Simulation summary

Calculations on substitutional O on the P site at a perfect screw dislocation in indium phosphide (InP) (space group F4̄3m) (Burgers vector 1/2⟨110⟩, line along ⟨110⟩, core structure: glide set, reconstructed with a double period, one defect per 16.7 Å of line) with r²SCAN yield a distance between oxygen and its closest atom in the bulk, charge +1 of 2.35 angstrom and a Löwdin atomic charge on O in the bulk (q = +1) of -0.72 e.